DFT results

With transition-state theory on ωB97M-V//r2SCAN+rVV10, we obtain for tricarbonyl(trimethylenemethane)ruthenium adsorbed on α-cristobalite SiO2(101) with 4.9 Si-H per nm² (1.63 nm² cell, gas at 10 Pa) (remark: not checked against measurements) a log10 of the equilibrium fractional coverage of the molecular (non-dissociated) precursor state at 250 °C, ignoring its reactions of -9.3.